Simulation summary

Hf2InIr [No. 123] / r2SCAN / permittivity at 633 nm (ε1) 6.0 / permittivity at 633 nm (ε2) 19
IrRh2Sc3 [No. 164] / r2SCAN / permittivity at 633 nm (ε1) -7.5 / permittivity at 633 nm (ε2) 10
MgPd5Sc2 [No. 55] / r2SCAN / permittivity at 633 nm (ε1) 5.4 / permittivity at 633 nm (ε2) 30
PtZr3 [No. 63] / r2SCAN / permittivity at 633 nm (ε1) -3.6 / permittivity at 633 nm (ε2) 27
AuFeZr2 [No. 123] / r2SCAN / permittivity at 633 nm (ε1) 1.3 / permittivity at 633 nm (ε2) 16
Al2NiZr [No. 62] / r2SCAN / permittivity at 633 nm (ε1) -2.1 / permittivity at 633 nm (ε2) 20
GeIr3La2 [No. 166] / r2SCAN / permittivity at 633 nm (ε1) 1.3 / permittivity at 633 nm (ε2) 21
AgCuSb2Sr [No. 119] / r²SCAN+rVV10 / permittivity at 633 nm (ε1) 2.6 / permittivity at 633 nm (ε2) 12
Cu3O12Pd4Sr [No. 204] / r²SCAN+U / permittivity at 633 nm (ε1) 10 / permittivity at 633 nm (ε2) 11
InNi2Zr2 [No. 127] / r2SCAN / permittivity at 633 nm (ε1) 6.2 / permittivity at 633 nm (ε2) 23
TiFe4Al [F-43m] / r2SCAN / permittivity at 633 nm (ε1) -2.0 / permittivity at 633 nm (ε2) 26
AlCuSr2 [No. 160] / r²SCAN+rVV10 / permittivity at 633 nm (ε1) -9.7 / permittivity at 633 nm (ε2) 5.7
ordered Hf0.5Ti0.5Pt3 [No. 123] / r2SCAN / permittivity at 633 nm (ε1) 24 / permittivity at 633 nm (ε2) 38
AlCaCu [No. 62] / r2SCAN / permittivity at 633 nm (ε1) -8.1 / permittivity at 633 nm (ε2) 20
YPtAu2 [I4/mmm] / r2SCAN / permittivity at 633 nm (ε1) 2.1 / permittivity at 633 nm (ε2) 24
La2Pd3AuSb4 [P-4m2] / r2SCAN / permittivity at 633 nm (ε1) 2.0 / permittivity at 633 nm (ε2) 20
CuIn2 [Fm-3m] / r2SCAN / permittivity at 633 nm (ε1) -12 / permittivity at 633 nm (ε2) 47
RhPtGa4 [I41/amd] / r2SCAN / permittivity at 633 nm (ε1) -13 / permittivity at 633 nm (ε2) 5.2
In2Pd9Te [No. 123] / r2SCAN / permittivity at 633 nm (ε1) -6.2 / permittivity at 633 nm (ε2) 28
Ga2InSn [No. 63] / r2SCAN / permittivity at 633 nm (ε1) -43 / permittivity at 633 nm (ε2) 30
IrSi2Ti8 [No. 12] / r2SCAN / permittivity at 633 nm (ε1) 1.2 / permittivity at 633 nm (ε2) 22
BiSb3Sn4 [No. 221] / r²SCAN+rVV10 / permittivity at 633 nm (ε1) -38 / permittivity at 633 nm (ε2) 21
NNi2Ta4 [No. 227] / r2SCAN / permittivity at 633 nm (ε1) 7.0 / permittivity at 633 nm (ε2) 24
In2RhSn [No. 63] / r2SCAN / permittivity at 633 nm (ε1) -2.5 / permittivity at 633 nm (ε2) 26